DFT results

alpha-alumina, F_{O}-C_{O}, charge +1, spin 1, about C1 symmetry, nucleus: Al with 5 O at 1.82 to 2.09 Å and 1 C at 2.10 Å, 2.1 Å from the atom with the most spin by HSE (remark: the ground state is unsure; the isotropic part lacks core polarization) -> ²⁷Al isotropic hyperfine coupling constant 30.3 MHz, b(²⁷Al) = (A_∥ − A_iso)/2 5.42 MHz